Q: What does optPBE-vdW give for Y$_{2}$PdAg (space group P4/mmm)?
A: The lowest zone-centre optic mode frequency (negative when imaginary) is 80.14 cm-1.

Q: What does HSE give for AuAsO$_{4}$ (space group C2/c)?
A: The computed band gap is 3.69 eV.